DFT results

With LAK on r2SCAN geometries, we obtain for a Ga atom (bonded to 4 O; 3.69 Å from the defect) at interstitial H (charge -1; as a hydroxyl; nearest metals Ga at 2.3 Å, Ga at 2.6 Å, In at 2.9 Å, Ga at 2.9 Å and Zn at 3.0 Å) in amorphous InGaZnO4 (cooled at 270 K/ps) (remark: such values missed their lab check; a learned potential made the glass; metals trap two of the electrons, and in HSE06 such forms are almost never as stable as charge +1; includes a lasting rearrangement of the glass) a NQCC C_Q for Ga-71 of 15.9 MHz.
Calculations on a Ga atom (bonded to 4 O at 1.80 to 1.85 Å) in amorphous In-Ga-Zn oxide (In:Ga:Zn = 1:1:4) (defect-free, quenched sample 1) with HSE06 on r2SCAN geometries (remark: such values missed their lab check; a learned potential made the glass) yield a NQCC C_Q for Ga-71 of -15.2 MHz.
Calculations on a Ga atom (bonded to 5 O at 1.86 to 1.97 Å) in amorphous Ga-Zn oxide (Ga:Zn = 5:1) (defect-free, quenched sample 2) with r2SCAN (remark: such values missed their lab check; a learned potential made the glass) yield a NQCC C_Q for Ga-71 of -11.2 MHz and a quadrupolar asymmetry of 0.39.
Calculations on a Ga atom (bonded to 4 O at 1.78 to 1.88 Å) in amorphous In-Ga-Zn oxide (In:Ga:Zn = 1:3:6) (defect-free, quenched sample 2) with HSE06 on r2SCAN geometries (remark: such values missed their lab check; a learned potential made the glass) yield a NQCC C_Q for Ga-71 of -20.4 MHz.
Calculations on a Ga atom (bonded to 4 O; 3.52 Å from the defect) at interstitial H (charge +1; as a hydroxyl; nearest metals Ga at 2.4 Å, Zn at 2.5 Å, Ga at 2.7 Å, Ga at 2.8 Å and Zn at 2.8 Å) in amorphous GaZnO_x (Ga/Zn = 2/1) with HSE06 on r2SCAN geometries (remark: such values missed their lab check; a learned potential made the glass) yield a NQCC C_Q for Ga-71 of 23.1 MHz.
Calculations on a Ga atom (bonded to 6 O; 3.86 Å from the defect) at interstitial H (charge -1; as H on metal; nearest metals Zn at 1.6 Å, In at 1.9 Å, Ga at 2.8 Å, In at 2.9 Å and In at 2.9 Å) in amorphous In-Ga-Zn oxide (In:Ga:Zn = 1:2:1) with LAK on r2SCAN geometries (remark: such values missed their lab check; a learned potential made the glass; usually not the lowest form at this charge) yield a NQCC C_Q for Ga-71 of 13.5 MHz.
Calculations on a Ga atom (bonded to 4 O; 2.97 Å from the defect) at interstitial H (charge -1; as H on metal; nearest metals Ga at 1.6 Å, Zn at 2.0 Å, Ga at 2.6 Å, Ga at 2.9 Å and Ga at 3.0 Å) in amorphous InGaZnO_x (In/Ga/Zn molar ratio 1/3/2) with r2SCAN (remark: such values missed their lab check; a learned potential made the glass; usually not the lowest form at this charge) yield a NQCC C_Q for Ga-71 of -21.6 MHz and a quadrupolar asymmetry of 0.61.
With HSE06 on r2SCAN geometries, we obtain for a Ga atom (bonded to 4 O; 3.77 Å from the defect) at an O vacancy holding one H (charge +1; as H on metal; the missing O was bonded to 3 Ga; nearest metals Ga at 1.7 Å, Ga at 1.9 Å, Ga at 2.5 Å, Ga at 3.1 Å and Ga at 3.5 Å) in amorphous Ga2O3 (remark: such values missed their lab check; a learned potential made the glass) a NQCC C_Q for Ga-71 of -5.7 MHz.
Calculations on a Ga atom (bonded to 4 O; 3.09 Å from the defect) at interstitial H (charge -1; as a hydroxyl; nearest metals Zn at 2.4 Å, In at 2.7 Å, In at 2.8 Å, Ga at 2.9 Å and In at 3.1 Å) in amorphous InGaZnO_x (In/Ga/Zn molar ratio 2/2/1) with r2SCAN (remark: such values missed their lab check; a learned potential made the glass; metals trap two of the electrons, and in HSE06 such forms are almost never as stable as charge +1) yield a NQCC C_Q for Ga-71 of 19.2 MHz and a quadrupolar asymmetry of 0.54.
With LAK on r2SCAN geometries, we obtain for a Ga atom (bonded to 5 O at 1.84 to 2.08 Å) in amorphous InGaZnO_x (In/Ga/Zn molar ratio 2/3/1) (pristine, quenched model 2) (remark: such values missed their lab check; a learned potential made the glass) a NQCC C_Q for Ga-71 of -16.1 MHz.
Calculations on a Ga atom (neighbours O at 1.91, 1.95, 1.98 and 2.02 Å; H at 1.67 Å; nearest metal Ga at 2.89 Å; 1.67 Å from the defect) at an O vacancy holding one H (charge +1; as H on metal; the missing O was bonded to 2 Ga and 1 Zn; nearest metals Ga at 1.9 Å, Zn at 1.9 Å, Ga at 2.4 Å, Ga at 2.4 Å and Ga at 3.4 Å) in amorphous In-Ga-Zn oxide (In:Ga:Zn = 2:1:1) with HSE06 on r2SCAN geometries (remark: such values missed their lab check; a learned potential made the glass) yield a NQCC C_Q for Ga-71 of 6.3 MHz and a quadrupolar asymmetry of 0.71.